Computed values

Crystal, Case, Functional, Result
transition state of the gas-phase protolysis Al(CH3CH(CH3)O)(CH3)2 + PH3 → Al(CH3)2(PH2) + CH3CH(CH3)OH, on the singlet surface, ωB97X-D3(BJ), absolute frequency of the imaginary mode 1206 cm-1; sum of Hirshfeld charges on the atoms of the first reactant 0.00 e
transition state for the gas-phase protolysis reaction Pt(NH2)F5 + NH3 → Pt(NH2)2F4 + HF, triplet pathway, ωB97X-D3(BJ), absolute frequency of the imaginary mode 204 cm-1; sum of Hirshfeld charges on the atoms of the first reactant -0.31 e; integrated spin density on the atoms of reactant 1 1.09
the transition state of the gas-phase protolysis MoO2I2 + H2O2 → MoO2(OOH)I + HI, singlet path, ωB97X-D3(BJ), absolute frequency of the imaginary mode 808 cm-1; sum of Hirshfeld charges on the atoms of the first reactant -0.05 e
transition state of the gas-phase protolysis Hf(N(CH3)2)4 + (CH3)3CNH2 → Hf((CH3)3CNH)(N(CH3)2)3 + HN(CH3)2, on the singlet surface, ωB97X-D3(BJ), absolute frequency of the imaginary mode 1297 cm-1; Hf–H bond length (additional bond between the reactants) 2.29 Å; bond order (Mayer) of the additional Hf···H bonding interaction between the reactants 0.14; sum of Hirshfeld charges on the atoms of the first reactant 0.02 e
transition state of the gas-phase silylation Cu(dmap)2 + SiHCl3 → Cu(SiCl3)(dmap) + Hdmap, "doublet path, step 1 of 2; Hdmap: 1-dimethylamino-2-propanol, dmap: 1-dimethylamino-2-propoxide", ωB97X-D3(BJ), absolute frequency of the imaginary mode 1371 cm-1; sum of Hirshfeld charges on the atoms of the first reactant 0.28 e; integrated spin density on the atoms of reactant 1 1.00
transition state of the gas-phase protolysis MoO2I2 + CH3CH(CH3)OH → MoO2(CH3CH(CH3)O)I + HI, on the singlet surface, ωB97X-D3(BJ), absolute frequency of the imaginary mode 783 cm-1; sum of Hirshfeld charges on the atoms of the first reactant -0.08 e
SnCl2 + SiH2Cl2 → SnHCl + SiHCl3 ligand-exchange transition state in the gas phase, on the singlet surface, ωB97X-D3(BJ), absolute frequency of the imaginary mode 62 cm-1; Sn–Si bond length (additional bond between the reactants) 3.17 Å; bond order (Mayer) of the additional Sn···Si bonding interaction between the reactants 0.17; sum of Hirshfeld charges on the atoms of the first reactant 0.13 e
transition state for the protolysis reaction TaI5 + (CH3)2NNH2 → Ta(CH3N(CH3)NH)I4 + HI in the gas phase, step 2 of the 2-step singlet mechanism, ωB97X-D3(BJ), absolute frequency of the imaginary mode 389 cm-1; sum of Hirshfeld charges on the atoms of the first reactant -0.24 e
the transition state of the gas-phase protolysis VCl4 + HI → VCl3I + HCl, doublet path, ωB97X-D3(BJ), absolute frequency of the imaginary mode 438 cm-1; sum of Hirshfeld charges on the atoms of the first reactant 0.00 e; integrated spin density on the atoms of reactant 1 0.99
transition state of the gas-phase ligand exchange Co(EtCp)2 + AlH3 → CoH(EtCp) + AlH2(EtCp), "on the doublet potential energy surface, step 2 of 2", ωB97X-D3(BJ), absolute frequency of the imaginary mode 166 cm-1; Co–Al bond length (additional bond between the reactants) 2.37 Å; bond order (Mayer) of the additional Co···Al bonding interaction between the reactants 0.44; Co–H bond length (additional bond between the reactants) 1.96 Å; bond order (Mayer) of the additional Co···H bonding interaction between the reactants 0.23; sum of Hirshfeld charges on the atoms of the first reactant 0.03 e
transition state of the gas-phase protolysis MoHCp2(OH) + H2O → MoCp2(OH)2 + H2, on the singlet surface, ωB97X-D3(BJ), absolute frequency of the imaginary mode 1166 cm-1; Mo–H bond length (additional bond between the reactants) 1.89 Å; bond order (Mayer) of the additional Mo···H bonding interaction between the reactants 0.23; sum of Hirshfeld charges on the atoms of the first reactant 0.08 e
transition state of the gas-phase silylation Ni(CH2CHCH2)Cp + SiHCl3 → Ni(SiCl3)Cp + CH3CHCH2, triplet pathway, ωB97X-D3(BJ), absolute frequency of the imaginary mode 984 cm-1; Ni–H bond length (additional bond between the reactants) 1.60 Å; bond order (Mayer) of the additional Ni···H bonding interaction between the reactants 0.38; sum of Hirshfeld charges on the atoms of the first reactant 0.14 e; integrated spin density on the atoms of reactant 1 1.95
the transition state of the gas-phase protolysis Ni(EtCp)2 + N2H4 → Ni(NH2NH)(EtCp) + EtCpH, singlet path; EtCpH: 1-ethylcyclopentadiene, ωB97X-D3(BJ), absolute frequency of the imaginary mode 912 cm-1; sum of Hirshfeld charges on the atoms of the first reactant 0.03 e